Computed values

Q: What does PET-OMAD-S (machine-learned potential) give for NbVFe2Sb2 [P-4m2, No. 115]?
A: The vt (polycrystal) is 2.521 km/s and the Debye temperature derived from elastic moduli is 332.9 K.

Q: What does PBEsol give for KLiBr2 [P4/mmm]?
A: The vt (polycrystal) is 1.882 km/s and the Debye temperature derived from elastic moduli is 203.6 K.

Task: estimate the PBEsol result for AlGaSb2 [P-4m2].
Answer: vt (polycrystal) 2.479 km/s and Debye temperature derived from elastic moduli 267.2 K

Q: What does PET-OMAD-S (machine-learned potential) give for Ba4SeS3 [Pm-3m, No. 221]?
A: The vt (polycrystal) is 2.259 km/s and the Debye temperature derived from elastic moduli is 233.9 K.